Simulation summary

MgSn₄Te₅(112̄0) (space group R3̄m), 6.6 Å thick layer by r2SCAN meta-GGA → nearest-neighbor distance averaged over all atoms 2.885 Å, geometric slab thickness excluding atomic radii 4.529 Å, min. internuclear distance 2.716 Å
SrPt₂GaGe(100) (space group P4/nmm), 6.5 Å thick layer by r2SCAN meta-GGA → nearest-neighbor distance averaged over all atoms 2.633 Å, geometric slab thickness excluding atomic radii 4.669 Å, min. internuclear distance 2.437 Å
LaPtGa₂, thin film exposing the (001) face, ~9 Å thick, indexed on the ordered crystal's axes, outermost Ga replaced by Sn by GGA-PBEsol → nearest-neighbor distance averaged over all atoms 2.691 Å, out-of-plane distance between the outermost atoms 7.233 Å, nearest-neighbour separation between a substitutional atom and the host film 2.618 Å
Mg₂ScSn₃(010) (space group Cmmm), 21.4 Å thick layer by r2SCAN meta-GGA → nearest-neighbor distance averaged over all atoms 3.089 Å, geometric slab thickness excluding atomic radii 19.03 Å, min. internuclear distance 3.089 Å
TaW₃Mo₄(100) (space group Immm), 7.9 Å thick layer by r2SCAN meta-GGA → nearest-neighbor distance averaged over all atoms 2.581 Å, geometric slab thickness excluding atomic radii 6.353 Å, min. internuclear distance 2.466 Å
Nb₄WMo₅(110) (space group P4/mmm), 6.8 Å thick layer by r2SCAN meta-GGA → nearest-neighbor distance averaged over all atoms 2.720 Å, geometric slab thickness excluding atomic radii 4.499 Å, min. internuclear distance 2.627 Å
Au₃Al₂(100) (space group Pnma), 17.9 Å thick layer by r2SCAN meta-GGA → nearest-neighbor distance averaged over all atoms 2.560 Å, geometric slab thickness excluding atomic radii 17.43 Å, min. internuclear distance 2.518 Å
SrMg₂PtIn(100) (space group I4mm), 6.6 Å thick layer by r2SCAN meta-GGA → nearest-neighbor distance averaged over all atoms 2.774 Å, geometric slab thickness excluding atomic radii 4.664 Å, min. internuclear distance 2.583 Å
PtNi₅Al₆(010) (space group Cmmm), 6.2 Å thick layer by r2SCAN meta-GGA → nearest-neighbor distance averaged over all atoms 2.455 Å, geometric slab thickness excluding atomic radii 4.336 Å, min. internuclear distance 2.384 Å
Bi₂O₂Se(100) (space group C2/c), 16.5 Å thick layer by HSE06 hybrid DFT → nearest-neighbor distance averaged over all atoms 2.287 Å, geometric slab thickness excluding atomic radii 14.95 Å, min. internuclear distance 2.094 Å
Ru₂CoAl₂(001) (space group I4/mmm), 7.0 Å thick layer by GGA-PBEsol → nearest-neighbor distance averaged over all atoms 2.496 Å, geometric slab thickness excluding atomic radii 5.274 Å, min. internuclear distance 2.472 Å
Pt₃Cu₄(100) (space group I4/mmm), 6.8 Å thick layer by r2SCAN meta-GGA → nearest-neighbor distance averaged over all atoms 2.495 Å, geometric slab thickness excluding atomic radii 5.827 Å, min. internuclear distance 2.401 Å
Ti₂ZnGe₃(110) (space group Amm2), 7.7 Å thick layer by r2SCAN meta-GGA → nearest-neighbor distance averaged over all atoms 2.564 Å, geometric slab thickness excluding atomic radii 7.334 Å, min. internuclear distance 2.484 Å
FeCoPt(100) (space group Imm2), 3.9 Å thick layer by GGA-PBEsol → nearest-neighbor distance averaged over all atoms 2.404 Å, geometric slab thickness excluding atomic radii 2.650 Å, min. internuclear distance 2.244 Å
Ba₂CaCu₂ZnO₆(101) (space group P4/mmm), 3.7 Å thick layer by r2SCAN meta-GGA → nearest-neighbor distance averaged over all atoms 2.003 Å, geometric slab thickness excluding atomic radii 2.658 Å, min. internuclear distance 1.737 Å
TaNbPd (space group P4/nmm), (100) surface, 4.9 Å film by r2SCAN meta-GGA → nearest-neighbor distance averaged over all atoms 2.685 Å, geometric slab thickness excluding atomic radii 3.292 Å, min. internuclear distance 2.656 Å
Rh₂Pt₃(110) (space group I4/mmm), 7.7 Å thick layer by r2SCAN meta-GGA → nearest-neighbor distance averaged over all atoms 2.680 Å, geometric slab thickness excluding atomic radii 5.703 Å, min. internuclear distance 2.672 Å
Cs2SnCl2I2 (space group I4/mmm), (100) surface, 5.5 Å film by HSE06 hybrid DFT → nearest-neighbor distance averaged over all atoms 3.034 Å, geometric slab thickness excluding atomic radii 3.197 Å, min. internuclear distance 2.570 Å
CdHfF₆(001) (space group Fm3̄m), 8.4 Å thick layer by HSE06 hybrid DFT → nearest-neighbor distance averaged over all atoms 2.020 Å, geometric slab thickness excluding atomic radii 8.458 Å, min. internuclear distance 1.901 Å
Zr3NbC2N2 (space group R-3m), (11-20) surface, 6.4 Å film by r2SCAN meta-GGA → nearest-neighbor distance averaged over all atoms 2.143 Å, geometric slab thickness excluding atomic radii 4.760 Å, min. internuclear distance 2.054 Å
Ti₃VCo₄(110) (space group P4/mmm), 6.2 Å thick layer by r2SCAN meta-GGA (remark: doubtful) → nearest-neighbor distance averaged over all atoms 2.472 Å, geometric slab thickness excluding atomic radii 4.359 Å, min. internuclear distance 2.365 Å
MoP₂(100) (space group Cmc2₁), 7.8 Å thick layer by r2SCAN meta-GGA → nearest-neighbor distance averaged over all atoms 2.260 Å, geometric slab thickness excluding atomic radii 6.491 Å, min. internuclear distance 2.171 Å
Co₃Pt₃Ni₂(100) (space group Immm), 9.1 Å thick layer by GGA-PBEsol → nearest-neighbor distance averaged over all atoms 2.497 Å, geometric slab thickness excluding atomic radii 7.264 Å, min. internuclear distance 2.438 Å
Al₅P₄Sb(010) (space group Cm), 5.9 Å thick layer by HSE06 hybrid DFT → nearest-neighbor distance averaged over all atoms 2.368 Å, geometric slab thickness excluding atomic radii 4.865 Å, min. internuclear distance 2.310 Å
YAuBi₂(100) (space group P4/nmm), 9.2 Å thick layer by GGA-PBEsol → nearest-neighbor distance averaged over all atoms 2.974 Å, geometric slab thickness excluding atomic radii 7.338 Å, min. internuclear distance 2.820 Å
InGaSTe (space group R3m), two-dimensional crystal, 2-layer stack by r²SCAN+D3(BJ) → nearest-neighbor distance averaged over all atoms 2.587 Å, out-of-plane distance between the outermost atoms 13.29 Å, average interlayer spacing 8.296 Å
MgCd₂HgTe₄(112̄0) (space group P3m1), 4.6 Å thick layer by HSE06 hybrid DFT → nearest-neighbor distance averaged over all atoms 2.743 Å, geometric slab thickness excluding atomic radii 2.792 Å, min. internuclear distance 2.725 Å
Nb3Se2 (space group I4/mmm), sheet, 2 layers by r²SCAN+D3(BJ) → nearest-neighbor distance averaged over all atoms 2.706 Å, out-of-plane distance between the outermost atoms 13.99 Å, average interlayer spacing 8.434 Å
Rh2Pt7 (space group P-31m), (10-10) surface, 16.5 Å film by r2SCAN meta-GGA → nearest-neighbor distance averaged over all atoms 2.688 Å, geometric slab thickness excluding atomic radii 14.98 Å, min. internuclear distance 2.574 Å
AuCu₂Zn(100) (space group I4/mmm), 5.6 Å thick layer by r2SCAN meta-GGA → nearest-neighbor distance averaged over all atoms 2.597 Å, geometric slab thickness excluding atomic radii 3.781 Å, min. internuclear distance 2.557 Å
Y₃RhNi(010) (space group P2₁/m), 5.9 Å thick layer by r2SCAN meta-GGA → nearest-neighbor distance averaged over all atoms 2.609 Å, geometric slab thickness excluding atomic radii 5.673 Å, min. internuclear distance 2.360 Å
ScRuNiSi₂(100) (space group I4̄m2), 11.5 Å thick layer by r2SCAN meta-GGA → nearest-neighbor distance averaged over all atoms 2.406 Å, geometric slab thickness excluding atomic radii 9.887 Å, min. internuclear distance 2.238 Å